| crystal | space group | theory | calculated direct band gap with SOC [eV] |
|---|---|---|---|
| monoclinic PbKCsSe2 | C2/m | r²SCAN+rVV10 | 1.53 |
| triclinic BiLaCaBaO6 | P-1 | r2SCAN | 2.82 |
| SrTe2O6 | P312 | r2SCAN | 2.86 |
| monoclinic Bi2Au2Na3K | Pm | r²SCAN+rVV10 | 0.58 |